Calculated properties

cubic Cs₃KCl₄ (Pm-3m) by PBE => bulk elastic modulus 13 GPa
cubic K₄BrCl₃ (Pm-3m) by PBEsol => bulk elastic modulus 18 GPa
LiBGeS4 (I-4) by PET-OMat-S+D3(BJ) (machine-learned potential) => bulk elastic modulus 46 GPa
tetragonal AlZrCSi (P4/mmm) by PBEsol => bulk elastic modulus 125 GPa
rock-salt SrS (Fm-3m), at 1 GPa by PBEsol => bulk elastic modulus 58 GPa; vs experiment: SrS (Fm-3m) at ambient pressure: bulk modulus 58 GPa
Li2CuGe (F-43m) by PBEsol => bulk elastic modulus 67 GPa
cubic WRu₂Al (Fm-3m) by PBEsol => bulk elastic modulus 280 GPa
L12 ScPd₃ (Pm-3m) by PBEsol => bulk elastic modulus 169 GPa